Compound	Symmetry	System	Functional	Remark	Result
dicalcium stannate (Ca$_{2}$SnO$_{4}$)	#55	C at an interstitial site	r²SCAN	-	binding energy E$_{b}$ of one inserted C atom -4.78 eV; change in cell volume induced by one extra carbon atom 18.4 Å³; ΔM$_{tot}$ of the cell on adding one C atom 0.00 μB
Y$_{4}$HfN$_{5}$	#87	C at an interstitial site	r²SCAN	-	binding energy E$_{b}$ of one inserted C atom -2.03 eV; change in cell volume induced by one extra carbon atom 13.9 Å³; ΔM$_{tot}$ of the cell on adding one C atom 0.00 μB
CoNiSi4	P4/mmm	interstitial C	r²SCAN	-	binding energy E$_{b}$ of one inserted C atom -3.93 eV; change in cell volume induced by one extra carbon atom 11.9 Å³; ΔM$_{tot}$ of the cell on adding one C atom 0.69 μB
Hf$_{3}$N	#167	C at an interstitial site	r²SCAN	-	binding energy E$_{b}$ of one inserted C atom 1.55 eV; change in cell volume induced by one extra carbon atom 3.2 Å³; ΔM$_{tot}$ of the cell on adding one C atom 0.00 μB
FeIr$_{2}$	#71	C at an interstitial site	r²SCAN	-	binding energy E$_{b}$ of one inserted C atom -1.75 eV; change in cell volume induced by one extra carbon atom 8.3 Å³; ΔM$_{tot}$ of the cell on adding one C atom 1.64 μB
Hf2Te3	R-3	interstitial C	r2SCAN+rVV10	-	binding energy E$_{b}$ of one inserted C atom -1.42 eV; change in cell volume induced by one extra carbon atom 15.2 Å³; ΔM$_{tot}$ of the cell on adding one C atom 0.00 μB
MgSi$_{23}$	#223	C at an interstitial site	r²SCAN	with the framework broken	binding energy E$_{b}$ of one inserted C atom -2.44 eV
Ta$_{3}$AlC	#63	C self-interstitial	r²SCAN	-	binding energy E$_{b}$ of one inserted C atom -0.35 eV; change in cell volume induced by one extra carbon atom 8.2 Å³; ΔM$_{tot}$ of the cell on adding one C atom 0.00 μB
NiAs-type AlP	P63/mmc	interstitial C	r²SCAN	-	binding energy E$_{b}$ of one inserted C atom -2.32 eV; change in cell volume induced by one extra carbon atom 16.3 Å³; ΔM$_{tot}$ of the cell on adding one C atom 0.00 μB
Pd2Te	Pnma	interstitial C	r²SCAN	-	binding energy E$_{b}$ of one inserted C atom -3.00 eV; change in cell volume induced by one extra carbon atom 11.5 Å³; ΔM$_{tot}$ of the cell on adding one C atom 0.00 μB
CaNiVO(PO4)2	Pnma	interstitial C	r2SCAN+U	-	binding energy E$_{b}$ of one inserted C atom -4.58 eV; change in cell volume induced by one extra carbon atom 16.0 Å³; ΔM$_{tot}$ of the cell on adding one C atom 0.00 μB
ScNiP	Pnma	interstitial C	r²SCAN	-	binding energy E$_{b}$ of one inserted C atom -2.57 eV; change in cell volume induced by one extra carbon atom 10.6 Å³; ΔM$_{tot}$ of the cell on adding one C atom 0.00 μB